{"compound": "TiTaWAg", "space_group": "P4mm, tetragonal", "method": "vdW-DF2", "resistivity times mean free path, ρλ (in the basal plane) [10⁻¹⁶ Ω m²]": 10.18, "resistivity times mean free path, ρλ (along c) [10⁻¹⁶ Ω m²]": 8.332}
{"compound": "CaZn2In", "space_group": "P4/mmm, tetragonal", "system": "on the lattice of CaAu2In", "method": "DFT-PBEsol", "resistivity times mean free path, ρλ (in the basal plane) [10⁻¹⁶ Ω m²]": 8.800, "resistivity times mean free path, ρλ (along c) [10⁻¹⁶ Ω m²]": 7.685}
{"compound": "AlPdGa", "space_group": "P-6m2, hexagonal", "method": "DFT (r2SCAN)", "resistivity times mean free path, ρλ (in the basal plane) [10⁻¹⁶ Ω m²]": 12.41, "resistivity times mean free path, ρλ (along c) [10⁻¹⁶ Ω m²]": 11.34}
{"compound": "LaHfRh2", "space_group": "P4/mmm, tetragonal", "method": "DFT (r2SCAN)", "resistivity times mean free path, ρλ (in the basal plane) [10⁻¹⁶ Ω m²]": 11.31, "resistivity times mean free path, ρλ (along c) [10⁻¹⁶ Ω m²]": 10.81}
{"compound": "MgScTi", "space_group": "P3m1, trigonal", "method": "DFT (r2SCAN)", "resistivity times mean free path, ρλ (in the basal plane) [10⁻¹⁶ Ω m²]": 17.80, "resistivity times mean free path, ρλ (along c) [10⁻¹⁶ Ω m²]": 59.41}
{"compound": "Co2Zn2Ge", "space_group": "P-3m1, trigonal", "method": "DFT-PBEsol", "resistivity times mean free path, ρλ (in the basal plane) [10⁻¹⁶ Ω m²]": 9.935, "resistivity times mean free path, ρλ (along c) [10⁻¹⁶ Ω m²]": 20.96, "Poisson's ratio (Hill average)": 0.320, "longitudinal speed of sound in a polycrystal [km/s]": 5.362, "transverse speed of sound in a polycrystal [km/s]": 2.761, "elastic Debye temperature [K]": 390.0}
{"compound": "Au2AgIn2Sn", "space_group": "P-4m2", "method": "DFT-PBEsol", "resistivity times mean free path, ρλ (in the basal plane) [10⁻¹⁶ Ω m²]": 11.77, "resistivity times mean free path, ρλ (along c) [10⁻¹⁶ Ω m²]": 16.11, "Poisson's ratio (Hill average)": 0.416, "longitudinal speed of sound in a polycrystal [km/s]": 3.113, "transverse speed of sound in a polycrystal [km/s]": 1.179, "elastic Debye temperature [K]": 140.7}
{"compound": "Cu3Zn", "space_group": "I4/mmm", "method": "DFT-PBEsol", "resistivity times mean free path, ρλ (in the basal plane) [10⁻¹⁶ Ω m²]": 6.645, "resistivity times mean free path, ρλ (along c) [10⁻¹⁶ Ω m²]": 6.406}